Simulation summary

Compound & Symmetry & System & Theory & Remark & Result \\
\hline
HfZrW2O10 & P1 & - & DFT-PBE & doubtful: it includes the strain energy of another functional's geometry & formation energy -2.6 eV per atom \\
(11$\bar{2}$0) trigonal CaAl$_2$PbSi surface & P3m1, #156 & d$_{slab}$ = 8.7 Å & DFT-PBE & - & ionization energy 3.7 eV \\
(110) L10-ordered MnGa surface & - & d$_{slab}$ = 9.6 Å & DFT-PBE & - & density of states within about 0.2 eV of the Fermi level 0.677 states/eV per atom; spin polarisation near the Fermi level -11.81 %; largest spin moment on one atom 3.152 μB \\
tetragonal HfZrTi$_2$O$_8$ & I$\bar{4}$, #82 & - & DFT-PBE & - & highest zone-centre vibration of the computed cell 751.5 cm⁻¹ \\
Li2Fe2PAs & P4mm & - & PET-OMat-S (machine-learned potential) & - & formation energy -0.5 eV per atom \\
monoclinic InGa$_5$Te$_5$Se & Cm, #8 & two-dimensional crystal, thickness 1 layer & PBE+D3(BJ) & - & formation energy -0.3 eV per atom \\
Au5Ag & - & (110) film, about 8 Å thick ({210} on the underlying cubic axes) & DFT-PBEsol & - & lattice constant a 4.987 Å; lattice constant b 7.615 Å; mean distance to the nearest neighbour 2.764 Å; height between the outermost atoms 6.934 Å \\
orthorhombic W$_2$MoReS$_8$ & Pmm2, #25 & neutral tungsten vacancy (site 1 of 2), 24-atom cell, chemical potentials of the pure elements & PET-OMat-S (machine-learned potential) & doubtful: it includes the strain energy of another functional's geometry & formation energy 5.7 eV \\
(100) orthorhombic ZrO$_2$ surface & Pca2$_1$, #29 & d$_{slab}$ = 7.9 Å & DFT-PBEsol & - & ionization energy 7.3 eV \\
rhombohedral Al$_5$P$_2$As$_3$ & R3m, #160 & lead incorporated on the aluminum sublattice (site 3 of 5), 1/15 substitution & r²SCAN+D3(BJ) & doubtful: it includes the strain energy of another functional's geometry & substitution energy 2.5 eV \\
FeSe & - & (10$\bar{1}$0) surface slab, with a thickness of about 10 Å & DFT-PBEsol & - & magnetic moment 1.0 μB per atom \\
monoclinic NaLi$_2$Rh$_3$O$_6$ & C2/m, #12 & - & DFT-PBEsol & - & formation energy -1.2 eV per atom \\
cubic SnSi$_3$Ge$_4$ & P$\bar{4}$3m, #215 & - & HSE03 & - & theoretical band gap 0.6 eV \\
In2NAs & R3m & Sn substituting for In (3-fold site), 7.14% Sn & DFT-PBEsol & - & lattice constant a 3.878 Å; lattice constant c 19.73 Å; mean distance from the doped site to its 3 nearest neighbours 2.359 Å; change in volume per atom 0.657 % \\
YCI & - & chlorine incorporated on the carbon sublattice in a sheet, 25% Cl doping & DFT-PBEsol & - & density of states within about 0.4 eV of the Fermi level 0.275 states/eV per atom \\
monoclinic MgCdZn$_2$Sn$_2$O$_8$ & C2/m, #12 & - & SevenNet-l3i5 (machine-learned potential) & - & formation energy -1.5 eV per atom \\